Computed values

compound	symmetry	system	functional	remark	result	experiment
clinopyroxene CaZnGe2O6 (001) surface	-	10.5 Å film	rigid-ion Morse (force field)	-	surface energy γ 1.3 J/m2	-
LaCoIr	Imma, orthorhombic	-	r²SCAN	-	Co–neighbour distance averaged over the 6 closest atoms 2.624 angstrom	-
LiLa2FeO6	R-3, rhombohedral	Ti replacing Fe, 1 in 4	r2SCAN+rVV10	not the ground state; doubtful: the moment doesn't fit the electron count, so bands are partly filled on this k-mesh	total spin magnetic moment of the cell 8.593 Bohr magnetons; largest local magnetic moment (spin contribution) 2.457 Bohr magnetons	-
Nb2FePtSn2	I-42d, tetragonal	-	PBEsol	-	B0 174 GPa	-
IrCoCuAl	F-43m, cubic	-	r²SCAN	-	near-Fermi-level density of states (DOS, window half-width ≈ 0.2 eV) 0.561 states/eV per atom; average Fermi velocity 4.666 10⁵ m/s; spin polarization P close to the Fermi level -51.45 %; largest local magnetic moment (spin contribution) 1.568 Bohr magnetons	-
cobalt monosilicide	C2/m, monoclinic	-	PET-OMat-S (machine-learned potential)	-	volume per atom 12 Å3/atom	-
MgIn2Po4	I-42m	-	LDA	doubtful: it includes the strain energy of another functional's geometry	E_f -0.3 eV/atom	-
K2IClF2	I4mm, tetragonal	-	evGW0@r2SCAN	-	calculated E_gap 5.0 eV	-
ThRuSi3	I4mm, tetragonal	-	r²SCAN	-	E_f -0.8 eV/atom	-
CuInGa3	P21/m	(010) surface, 5.8 Å film	r²SCAN	-	near-Fermi-level density of states (DOS, window half-width ≈ 0.2 eV) 0.366 states/eV per atom	-
CsRhSe2	R3m, rhombohedral	neutral Cs vacancy, 28-atom cell, from the pure elements	LDA	doubtful: it includes the strain energy of another functional's geometry	ΔEf 1.7 eV	-
germanium dioxide (010) surface	Pna21, orthorhombic	14.3 Å film	HSE06	-	calculated minimum direct band gap 4.057 eV	bulk GeO2 (rutile, P42/mnm): band gap 4.68 eV
Cu2In5GaP4S4	I-42m, tetragonal	-	SOGGA11	-	E_f -0.3 eV/atom	-
LaIrCoO6	P312, trigonal	-	CHGNet 0.3.0 (machine-learned potential)	-	volume per atom 13 Å3/atom	-
MgTaGe	P4/nmm, tetragonal	-	PBEsol	-	frequency of the lowest Γ-point optical mode (negative values denote imaginary frequencies) 125.7 cm⁻¹	-
Al3InO4	Amm2, orthorhombic	-	HSE06	doubtful: the cell and its end members may not have kept one structure	mixing energy relative to InO and AlO in the I4/mmm structure -13.76 meV per atom	-
δ-Al3Ni2	-	Sb replacing Al (6-fold site), 1 in 18	r²SCAN	-	lattice parameter a 4.034 angstrom; unit-cell parameter c 4.885 angstrom; mean dopant–neighbour distance over the 6 closest atoms 2.477 angstrom; lattice volume change on a per-atom basis 1.902 %	-
Y2C3N6	P-1, triclinic	-	HSE06	-	calculated maximum gap around the Fermi energy 3.594 eV; calculated ε(lowest unoccupied) − ε(highest occupied) 3.594 eV	-
Hf2Zr3C2N3	R3m	F substituting for C (next to 3 Hf and 3 Zr), 1 in 8	PBEsol	doubtful	ΔE_sub -1.8 eV	-
MgCd3S3Se (010) surface	Cm, monoclinic	4.1 Å film	HSE06	-	calculated minimum direct band gap 3.336 eV	-
Ga2TeSe	P63mc, hexagonal	2D sheet, 3 layers	r²SCAN	-	me* 0.16 m₀	-
Sn2Ge3	Cm, monoclinic	neutral Sn vacancy (site 4 of 4), 30-atom cell, Sn-rich	PET-OMat-S (machine-learned potential)	-	ΔEf 2.2 eV	-
WPd3Cu2	P4/mmm, tetragonal	Cr replacing W, 1 in 4	LDA	-	near-Fermi-level density of states (DOS, window half-width ≈ 0.4 eV) 0.692 states/eV per atom; spin polarization P close to the Fermi level -1.37 %; largest local magnetic moment (spin contribution) 1.476 Bohr magnetons	-
Sb2Se2Te	R-3m, rhombohedral	Br replacing Te, 1 in 7	rVV10	-	ΔE_sub -0.8 eV	-
SiSn	R3m, rhombohedral	-	r²SCAN	-	lattice parameter a 4.254 angstrom; unit-cell parameter c 52.03 angstrom	-
MgIr8 (100) surface	I4/mmm, tetragonal	8.2 Å film	HSE06	-	work function Φ 4.6 eV	-
Zn3Al	P4/mmm, tetragonal	-	PBEsol	-	frequency of the lowest Γ-point optical mode (negative values denote imaginary frequencies) 67.88 cm⁻¹	-
Pd2Au7	P-31m, trigonal	Ni replacing Au (next to 6 Au and 6 Pd), 1 in 21	HSE06	-	ΔE_sub 0.9 eV	-
ThOHCl	R-3m, rhombohedral	2D sheet, 2 layers	r²SCAN	-	calculated minimum direct band gap 4.500 eV	-
cesium manganese bromide	P63/mmc, hexagonal	neutral Cs vacancy, 30-atom cell	HSE06	not the ground state	calculated maximum gap around the Fermi energy 3.327 eV; total spin magnetic moment of the cell 29 Bohr magnetons; largest local magnetic moment (spin contribution) 4.498 Bohr magnetons	-
Li4HF3	Pm-3m, cubic	Cl replacing F, 1 in 12	PBEsol	-	lattice parameter a 4.105 angstrom; mean dopant–neighbour distance over the 6 closest atoms 2.240 angstrom; lattice volume change on a per-atom basis 7.733 %	-
TiWN2	P3m1	(11-20) surface, 7.6 Å film	PET-MAD-S 1.6 (machine-learned potential)	-	surface energy γ 1.5 J/m2	-